Simulation summary

Formula & Space group & Theory & Energy relative to the Pmn21 phase [meV per atom] \\
\hline
BeZnSe2 (beryllium zinc selenide) & #115 & PBEsol+D3 & 7.42 \\